DFT results

tetragonal CuMg₃₀ZnO₃₂ (space group P4/mmm) by r²SCAN -> nearest neighbours (Cu–O) 2.01 Å, nearest neighbours (Mg–O) 2.04 Å, nearest neighbours (Zn–O) 2.11 Å
monoclinic K₂MnV₄O₁₂ (space group P2₁/c) by HSE06 -> computed least direct gap 2.58 eV
orthorhombic Ga₂ThBr₆ (space group Pnnm) by r2SCAN+rVV10 -> hole mass (along b) 0.46 m_e, hole mass (along c) 0.70 m_e, hole mass (along a) 1.3 m_e
orthorhombic Cs₂CrSe₃ (space group Cmcm) by r2SCAN+rVV10 -> states at the Fermi level 0.41 per eV per atom
TaIr4Al5 (space group P4/mmm) by r²SCAN -> absorption of a small sphere in water (400 to 700 nm) 16 μm²/μm³, absorption of a small sphere in water (700 to 1350 nm) 4.8 μm²/μm³
monoclinic Ca₃PdSb₃ (space group C2/m) by HSE06 -> computed band gap 0.00 eV
orthorhombic VRu₂Rh₅ (space group Fmm2) by r²SCAN -> reflectance (450 nm) 73 %, reflectance (550 nm) 72 %, reflectance (633 nm) 72 %, reflectance (650 nm) 72 %
tetragonal Dy₂CoGa₈ (space group P4/mmm) by r²SCAN -> resistivity times mean free path along worst axis 29.3 ×10⁻¹⁶ Ω m²